[r²SCAN+rVV10] CuInSTe (Cc), (010) surface, 12.4 Å film: electron affinity (EA) = 4.09 eV
[PBEsol+D3(BJ)] Hg2SSe (I-42d), (110) surface, 6.4 Å film: electron affinity (EA) = 4.67 eV
[MS1] (001) monoclinic LuTaO4 surface (No. 12), 13.4 Å film: electron affinity (EA) = 3.75 eV
[r²SCAN+D4] monoclinic Ga2SeS (No. 8), 2D slab, 2 layers (remark: doubtful): electron affinity (EA) = 3.58 eV
[HSE12s] Ag2RuBr6, 2D slab: electron affinity (EA) = 6.24 eV
[vdW-DF3-opt1] (11-20) hexagonal CsZnAs surface (No. 187), 8.4 Å film: electron affinity (EA) = 2.31 eV
[HISS] tolovkite (IrSbS), (001) facet, 6.0 Å film: electron affinity (EA) = 4.26 eV
[HSE06] (11-20) hexagonal ZnTe surface (No. 181), 9.2 Å film: electron affinity (EA) = 3.87 eV; vs experimental value: ZnTe (cubic, F-43m): electron affinity = 3.5 eV
[rVV10] trigonal GaAlSeS (No. 156), 2D slab, 4 layers (remark: doubtful): electron affinity (EA) = 3.60 eV
[LDA] Sr2MnO3Cl (P4/nmm), (100) surface, 5.8 Å film: electron affinity (EA) = 3.16 eV
[PBEsol] (100) orthorhombic CdSnO3 surface (No. 62), 8.4 Å film: electron affinity (EA) = 5.56 eV
[HISS] (11-20) rhombohedral Li4SrAs2 surface (No. 166), 10.9 Å film: electron affinity (EA) = 2.57 eV
[r2SCAN] (001) monoclinic VNbO4 surface (No. 12), 6.2 Å film: electron affinity (EA) = 3.72 eV
[rev-vdW-DF2] WO2F2 (Cc), sheet, 1 layer: electron affinity (EA) = 6.91 eV
[LDA] (110) tetragonal GeTe2 surface (No. 122), 8.2 Å film: electron affinity (EA) = 4.31 eV
[BEEF-vdW] (111) antifluorite Mg2C surface, 12.5 Å film: electron affinity (EA) = 2.62 eV
[LDA] (10-10) trigonal BaMnP2S8 surface (No. 147), 10.0 Å film: electron affinity (EA) = 5.56 eV
[TASK] trigonal ScAgP2Se6 (No. 163), 2D slab, 4 layers (remark: doubtful: the cell may not be fully relaxed): electron affinity (EA) = 3.64 eV
[HSE06] (110) cubic Cs2MnBr6 surface (No. 225), 11.2 Å film: electron affinity (EA) = 5.82 eV
[r2SCAN] (101) tetragonal Li4SSe surface (No. 123), 16.7 Å film (remark: doubtful: the cell may not be fully relaxed): electron affinity (EA) = 1.09 eV
[r2SCAN] ScBr3, 2D slab: electron affinity (EA) = 4.12 eV
[mBEEF] (11-20) rhombohedral CdAl4Sb4S surface (No. 160), 4.3 Å film: electron affinity (EA) = 3.70 eV
[PBEsol] CaBi2O6 (P-31m), (11-20) surface, 11.1 Å film: electron affinity (EA) = 6.40 eV
[WC] CaPb2Br6, neutral Br vacancy (next to 1 Ca and 2 Pb) in a sheet, 27-atom cell (remark: doubtful): electron affinity (EA) = 4.41 eV